formula & space group & system & method & remark & result \\
\hline
O vacancy near the interface of amorphous HfO$_{2}$ on single-layer WSe$_{2}$ & - & site in the amorphous HfO$_{2}$ film, 6.3 Å off interface 1, CN = 3 (Hf) & HSE06+D3(BJ) & one site in one model; one charge is only metastable; the glass itself may hold the carrier; a nearby site is lower; a lower state of another sort isn't counted; includes a wider rearrangement of the stack; not converged with the cell's size; a lower structure may be missing; this method missed its lab check & thermodynamic charge-state transition energy (+2/0) measured from the valence band top of amorphous HfO$_{2}$ 4.50 eV; conduction band minimum of amorphous HfO$_{2}$ minus the (+2/0) charge transition level 1.05 eV \\
Zn2SnO4 (P4122) with Si on 6.25% of the Zn sites (1.5×10²¹ cm⁻³) & - & periodic array of neutral dopants, site beside 4 O, at the undoped r2SCAN lattice, site symmetry 2, no spin-orbit coupling & r²SCAN & the same calculation in HSE06 missed its lab check; another form is close in energy, and other methods may prefer it & Burstein–Moss shift of the undoped host at the same electron concentration in the rigid-band approximation 1.912 eV; rigid-band electron optical effective mass of the undoped host at equal carrier density 0.591 m_0; unscreened intraband plasma energy ħω_p of the dopant-free host with the Fermi level rigidly shifted to the same electron density 2.68 eV \\
Y in place of Zn at the 180° domain wall on (21-30) in wurtzite ZnO & - & an IDB* with a kink every 2½ cells, whose step moves those kinks, charge +1, one defect per 89 Å² of wall & PBEsol on r2SCAN+rVV10 geometries & not checked against measurements; uncorrected for its images' field, which can attract the wall & easier-direction activation barrier for a domain-wall step across the defect 0.213 eV; barrier to the wall stepping through the defect in the less favourable direction 0.215 eV; overall energy barrier for the domain wall to pass the defect, easier direction 0.612 eV; overall activation energy for the domain wall to cross the defect, harder direction 0.612 eV \\
CoH(PF$_{3}$)$_{2}$ adsorbed on the Co/Si termination of CoSi$_{2}$(110) & - & - & rev-vdW-DF2 & this method missed its lab check & ΔE$_{f}$ [Co(s), HF(g), PH$_{3}$(g), H$_{2}$(g) reference] -5.41 eV \\
clean (-111) surface of monoclinic HfO$_{2}$ & - & one impact of a neutral 50 eV Kr atom, perpendicular impact, aimed 0.80 Å laterally from an O atom 1.2 Å beneath the top and 1.59 Å from a Hf atom 1.2 Å beneath the top, 0 K slab, at the instant of greatest force on the projectile & PBEsol on r2SCAN geometries & not checked against measurements; one trajectory, not a mean & relative potential energy (reference: substrate at rest, projectile far from the surface) 18.29 eV \\
Cl at the Σ5 (210)[001] symmetric tilt grain boundary in bcc W & - & most stable interstitial site, one solute atom per 0.90 nm² & r²SCAN & this method missed its lab check & segregation energy ΔE$_{seg}$ from a bulk W substitutional site (negative if bound) -2.64 eV \\
m-HfO$_{2}$(010) with TiN(001) top and bottom electrodes & - & Ti atom (bonded to 5 N at 2.02 to 2.17 Å and 1 O at 2.18 Å; bonded to the added O; 4.2 Å into the electrode from the electrode's outer plane) at O on N's site (4.2 Å into the electrode from the electrode's outer plane) in a stack & LAK ΔSCF on r2SCAN geometries & atoms' shifts narrowly missed their lab check; one small model of the interface; the stack has a lower, rebuilt form & Ti 2p3/2 XPS peak position in binding energy (E$_{F}$ = 0, calibrated to one measured peak) 454.88 eV; Ti 2p core-electron binding energy (CEBE) minus its mean inside the electrode without the defect -0.08 eV \\
rhombohedral BaTiO$_{3}$ & - & Be substituting for Ti & DD-RSH-CAM & this charge state isn't settled & Be–O nearest-neighbour bond length for charge +2 1.63 Å; Be displacement from the ideal lattice site, charge state +2 0.72 Å; Be–O nearest-neighbour bond length for charge +1 1.64 Å; Be displacement from the ideal lattice site, charge state +1 0.71 Å; Be–O nearest-neighbour bond length for charge -2 1.59 Å; Be displacement from the ideal lattice site, charge state -2 0.84 Å \\
MoSi$_{2}$ & I4/mmm, tetragonal & interstitial O atom, O$_{2}$ partial pressure of 1 bar, provided no compound precipitates & RPBE on rescaled r2SCAN geometries & not checked against measurements & log10 of the equilibrium concentration of dissolved O in atoms per host atom at 100 °C -24.6; log10 of the equilibrium concentration of dissolved O in atoms per host atom at 400 °C -15.8; log10 of the equilibrium concentration of dissolved O in atoms per host atom at 800 °C -11.6 \\
I adatom on Ru(0001) with 3.1 Me-amd per nm² preadsorbed & - & 1.59 nm² cell, Me-amd: N,N'-dimethylacetamidinate & rev-vdW-DF2 & this method missed its lab check on clean surfaces & ΔE$_{ads}$ (negative for stable adsorption) -3.20 eV \\
H-terminated Si(111) (one H per surface Si atom) & - & reaction Si-H* + Ti(NMe2)4 → Si-Ti(NMe2)3* + HNMe2 (ligand exchange on a hydrogen-ended surface), computational cell spanning 1.15 nm^2 & r2SCAN+rVV10 & - & length of the new titanium–silicon bond in the reaction product 2.73 Å \\
freestanding (001)-oriented Hf$_{0.5}$Zr$_{0.5}$O$_{2}$ thin film 6 cation layers thick, cut from the ferroelectric orthorhombic Pca2_1 phase & - & c polar axis, Hf and Zr ordered in alternate planes, 1×2 lateral cell, 2 pairs of OH⁻ (positive face) and H⁺ (negative face), 1 Sr at Hf sites plus 1 O vacancy per 53 Å² cell, dopants in the innermost layers & r2SCAN+rVV10 & not checked against measurements; the doped film is only metastable & mean change on doping in the bond vectors of cation layer 1, counted from the polarization's positive face 0.48 Å; mean change on doping in the bond vectors of cation layer 2, counted from the polarization's positive face 0.42 Å; mean change on doping in the bond vectors of cation layer 3, counted from the polarization's positive face 0.32 Å; mean change on doping in the bond vectors of cation layer 4, counted from the polarization's positive face 0.14 Å; mean change on doping in the bond vectors of cation layer 5, counted from the polarization's positive face 0.08 Å; mean change on doping in the bond vectors of cation layer 6, counted from the polarization's positive face 0.04 Å \\
α-Al$_{2}$O$_{3}$ & R-3c, rhombohedral & interstitial Ir atom, charge 0, spin 1/2, about C1 symmetry, nucleus: O with 3 Al at 1.84 to 1.88 Å and 1 Ir at 2.01 Å, 2.01 Å from the atom with the most spin & r2SCAN on HSE06 geometries & this charge is never the stable one; in a test radical the isotropic part was over 25% off the all-electron value & ¹⁷O isotropic hyperfine coupling constant -30.6 MHz; ¹⁷O anisotropic HFCC A$_{aniso}$ (A∥ = A$_{iso}$ + 2A_aniso) -12.0 MHz \\
the reaction MoH2(EtCp)2* → MoH2(EtCp)* + (EtCp)* on Mo(110) precovered with 9.1 CO per nm² & - & 1.75 nm² cell & r2SCAN+rVV10//rev-vdW-DF2 & the same calculation in rev-vdW-DF2 missed its lab check on clean surfaces' barriers; an adsorbate's ring lies on the surface, and has nearly left its metal; an adsorbed state may be short-lived; the barrier may be far too high, as the path may not begin at the reactant's lowest pose; the barrier may be far too high, as the top wasn't joined to the reactant; no saddle, as the path falls straight to the products & energy barrier of the proposed pathway from the adsorbed reactant 1.11 eV \\
Ru(CH3C(O)CHC(CH2)O)(acac)(CO)2 adsorbed on Al/Ru-terminated RuAl(110) & - & acac: acetylacetonate & rev-vdW-DF2 & - & nearest-neighbor distance from adsorbate Ru to surface Ru 2.60 Å; shortest adsorbate-to-substrate Ru–Al bond distance 3.04 Å; shortest adsorbate-to-substrate C–Ru bond distance 1.99 Å; shortest adsorbate-to-substrate O–Al bond distance 1.85 Å; shortest adsorbate-to-substrate O–Ru bond distance 2.19 Å; shortest adsorbate-to-substrate C–Al bond distance 2.54 Å \\
a Ga vacancy with added 2 H near the interface of SiO2 on the polar faces of GaN & - & 3.3 Å into the GaN from interface 1, the Ga face, (0001), of GaN against SiO2 & HISS & one site in one model; a broken-symmetry spin state; the same calculation in HSE06 missed its lab check & E$_{t}$ − E$_{v}$ (+1/0), GaN 0.88 eV \\